compound  space group  functional  calculated energy band gap [eV]
CsMgBiBr<sub>6</sub>  P-31c  DD-RSH-CAM  5.6
Fe3GeTe2  P63/mmc  DFT (LDA)  0.0